Computed values

Li2MgSi in P-43m by r2SCAN meta-GGA → lattice thermal conductivity along a at 300 K by the Boltzmann equation in r2SCAN 3.50 W/(m K), lattice thermal conductivity along b at 300 K by the Boltzmann equation in r2SCAN 3.50 W/(m K), lattice thermal conductivity along c at 300 K by the Boltzmann equation in r2SCAN 3.50 W/(m K), free path beyond which half of the heat is carried at 300 K by the Boltzmann equation in r2SCAN 13.5 nm, mean lattice thermal conductivity with one isotope of each element at 300 K by the Boltzmann equation in r2SCAN 3.53 W/(m K), share of the heat-carrying phonons' scattering that is by four-phonon collisions in r2SCAN at 300 K 11.7 %
CsPd2O3 in R-3m, start: r²SCAN by G0W0 from r²SCAN → least direct gap by G0W0 from r2SCAN 2.04 eV, excess of the least direct gap over the band gap by G0W0 from r2SCAN 0.20 eV
Ge(OH)Br in P-1 by r²SCAN+rVV10 → net moment 0.00 μB per atom
LaCu4GeP2 in P4/nmm by r2SCAN meta-GGA → width of the hyperbolic range of photon energy 0.00 eV, chroma C* 5, lightness L* 75, redness a* -2, yellowness b* -5, least plasma energy over polarisations 4.30 eV
Y4PdZn in F-43m, (2 1 1) slab by r2SCAN meta-GGA → surface energy 1.16 J/m²
Bi17W3O34 in P1 by r²SCAN+U+rVV10 (remark: the magnetic order is undecided) → net moment 0.02 μB per atom
Na2MnCl4 in Pbam by r2SCAN meta-GGA → largest atomic moment 4.43 μB, magnetisation 0.00 T, lead of parallel spins over the best other order -2 meV per magnetic atom
ScMoO4 in P2/c by r2SCAN meta-GGA → largest atomic moment 0.43 μB, magnetisation 0.00 T, lead of parallel spins over the best other order -5.5 meV per magnetic atom
Hf6C in P-31m by r2SCAN meta-GGA → density 12.75 g/cm³, energy above competing phases 52 meV/atom, states at Fermi level 0.53 per eV per atom
ilmenite-type CaSnO3, (01-12) slab by r²SCAN+rVV10 → surface energy 1.31 J/m²
IrP3O9 in P-1 by HSE06 hybrid DFT → volume 14.4 Å³ per atom
DyHCl2 in P2_1/m by r²SCAN+rVV10 → shear modulus 16 GPa, Young's modulus 40 GPa
Al2TeS2 in I4_1md by r²SCAN+rVV10 (remark: without LO-TO splitting) → top optical phonon 483 cm⁻¹
NiGaSn in F-43m, (1 1 0) slab, ISPIN = 1 by r2SCAN meta-GGA → surface energy 1.05 J/m²
Ba3GeO4 in Pnma by r2SCAN meta-GGA → density 5.77 g/cm³, energy above competing phases 66 meV/atom, cohesive energy 5.19 eV/atom
Cu2ZnSnS4 in I-42m, (110) surface by r2SCAN meta-GGA (remark: may be polar) → surface energy 0.55 J/m²
MnRhZn6 in P4/mmm by r2SCAN meta-GGA → bulk modulus 121 GPa
Mn3GeC in Pm-3m by r2SCAN meta-GGA → density 6.48 g/cm³, energy above competing phases 53 meV/atom, cohesive energy 4.33 eV/atom, states at Fermi level 0.67 per eV per atom
In3S4 in Fd-3m by r2SCAN meta-GGA → spread of the superconducting gap over the Fermi surface in r2SCAN, with any correction for spin-orbit coupling 40 %, London penetration depth without defects in r2SCAN, with any correction for spin-orbit coupling 87 nm, coherence length without defects in r2SCAN, with any correction for spin-orbit coupling 22 nm, product of λ and the phonons' mean square energy 367 meV², logarithmic mean energy of the phonons that couple in r2SCAN, with any correction for spin-orbit coupling 9.9 meV
Sc2Ti3Ge4 in P2_1/c by r2SCAN meta-GGA → width of the hyperbolic range of photon energy 0.00 eV, chroma C* 3, lightness L* 74, redness a* 0.00, yellowness b* 3, least plasma energy over polarisations 2.14 eV
LiLa4CuO8 in Cmmm by HSE06 hybrid DFT → energy of formation -2.84 eV per atom
MgGeAs2 in I-42d by ensemble Monte Carlo (on r²SCAN's valleys corrected by HSE06) → mean velocity of electrons over their first 50 nm at 100 kV/cm 0.84 10⁷ cm/s, drift velocity of electrons at 100 kV/cm 0.36 10⁷ cm/s
Ca3N in P6_3/mcm by r²SCAN+rVV10 → width of the clear window above the lowest plasmon 0.11 eV, width of the hyperbolic range of photon energy 0.00 eV, chroma C* 42, lightness L* 61, redness a* 35, yellowness b* 24
klockmannite CuSe in P6_3/mmc by r2SCAN meta-GGA → energy of formation -0.18 eV per atom [measured: formation enthalpy -39.5 kJ/mol (298 K)]